Formula & Space group & Method & Calculated band gap [eV] \\
\hline
LiAgAlBS₄ & I4̄ & DFT (r2SCAN) & 3.04 \\
La15Cu16AuO48 & Cm & r2SCAN+U & 0.58 \\
BeSiSb₂ & I4̄2d & hybrid DFT (HSE06) & 0.92 \\
Ba₂La₂Cu₂Ti₂O₁₁ & P4/mmm & hybrid DFT (HSE06) & 2.66 \\
Fe₂Pt & C2/m & DFT (r2SCAN) & 0.00 \\
scheelite-type NaBiMo₂O₈ & I4̄ & G0W0 with spin-orbit coupling & 3.81 \\
RhNbO₄ & Pna2₁ & HSEsol & 2.72 \\
LiVMoO₆ & P2₁/m & hybrid DFT (HSE06) & 4.08 \\
Be3(SH)2Se2 & Fdd2 & hybrid DFT (HSE06) & 4.18 \\
Ba6V12O35(O2) & P1 & DFT (r2SCAN) & 3.11 \\
MnFeAs & P6̄2m & DFT (r2SCAN) & 0.00 \\
BiSb2Te4 & R-3m & r2SCAN+rVV10 & 0.00 \\